First-principles data

At the transition-state theory on rev-vdW-DF2//r2SCAN+rVV10 level, the reaction O-AlMeCl* + H2O → O-AlCl(OH)* + CH4 (co-reactant's ligand exchange; following O-H* + AlMe2Cl → O-AlMeCl* + CH4; the grafted Al is bonded to one O and two OH of the surface) on hydroxylated α-Al₂O₃(0001) surface (15.3 bridging OH nm⁻²) (1.37 nm² supercell) (remark: r2SCAN+rVV10 missed its lab check on barriers) shows a log10 of the gas-surface reaction rate in s⁻¹ per free site at a reactant gas pressure of 1 Torr and 100 °C of 1.2, a log10 of the gas-surface reaction rate in s⁻¹ per free site at a reactant gas pressure of 1 Torr and 200 °C of 1.3, a log10 of the gas-surface reaction rate in s⁻¹ per free site at a reactant gas pressure of 1 Torr and 300 °C of 1.4, a log10 of the gas-surface reaction rate in s⁻¹ per free site at a reactant gas pressure of 1 Torr and 400 °C of 1.5, a log10 k_ads→TS (k in s⁻¹) at 100 °C of 4.0 and a log10 k_ads→TS (k in s⁻¹) at 200 °C of 5.7.

At the HSE06 ΔSCF on r2SCAN+rVV10 geometries level, a surface Si atom (bonded to 3 Si, and to O of the adsorbate; level with the adsorbate-free surface's top heavy atom) beside reacted MoO2Cl2 (turned into Cl2HMoO2 (with H from the slab, on Si)) on (110) face of silicon whose topmost atoms each carry a single hydrogen atom (surface concentration Γ = 0.80 nm⁻²) (remark: its lab check passed, but had no case like this; other products may be lower) shows an EB(Si 2p3/2) (adsorbate-free surface E_vac = 0, calibrated to one experimental line) of 104.91 eV and a Si 2p3/2 binding energy shift relative to the substrate peak of 0.96 eV.

At the TASK level, an O vacancy with added 2 H near the interface of amorphous SiO2 on amorphous InGaZnO4 (0.3 Å into the amorphous SiO2 from interface 1) (remark: one site in one model; shallow levels aren't counted; the passivant doesn't stay bonded at the defect; its depth differs with its charge) shows a stable charge state at the VBM of amorphous InGaZnO₄ of 4 e and a q at EF = E_CBM of amorphous InGaZnO₄ of 2 e.

According to r2SCAN-D4/SMD//B3LYP-D4 with 12 explicit outer waters, the substitution step from [Si(OH)₄] + C₄H₆O₅ to [Si(C₄H₄O₅)(OH)₂(H₂O)] + H₂O in water (ligand, in any protonation state: L-malate) (remark: not checked against measurements, and ωB97M-V/SMD's mean absolute error on binding constants is 1.8 log units) has a base-10 logarithm of the equilibrium constant at 25 °C of -3.2.

According to ωB97X-D3(BJ), the gas-phase reaction Ru(chd)(CO)2 + Si(OH)(NH2)3 → RuH(OSi(NH2)3)(chd)(CO)2 (second reactant: a molecular model of a silanol on nitride; surface modeled: silicon nitride; chd: 1,3-cyclohexadiene) (remark: the new group bends back onto the metal, which a surface may not allow) has an entropy of reaction at 298 K and 1 bar of -199.6 J/(mol K) and a zero-point vibrational energy contribution to the heat of reaction of 2.5 kJ mol⁻¹.

At the rev-vdW-DF2 level, the surface step MoI* + H* → Mo* + HI* on the Mo(111) surface (remark: this method missed its lab check) shows a transition-state energy relative to the separately adsorbed reactants of 2.44 eV.

At the PBEsol + Landauer transport level, the RuAl grain boundary (CsCl prototype, asymmetric tilt, rotation axis [110], rotation angle 12.7°, GB planes (-6 6 7)/(-7 7 5)) (remark: the same calculation in r2SCAN missed its lab check on pure metals' clean boundaries; a form of nearly equal energy has another resistance; may not be converged) shows a RA of 0.686 fΩ m², an electron reflection coefficient R (mean), (-6 6 7) side incidence of 48.8 %, an electron reflection coefficient R (mean), (-7 7 5) side incidence of 48.6 % and an area-normalised Landauer conductance, G/A of 0.7097 ×10¹⁵ S/m².

According to r2SCAN+rVV10, the removal of one surface atom as TiO(g) on initially bare TiN(100), after replacing 1.4 N per nm² by 2 O each (0.71 nm² cell) (remark: not checked against measurements; a rebuilt layer, which a real surface needn't reach; an upper bound) has a removal energy at the easiest site found, with any ligands taken from the surface of 6.84 eV.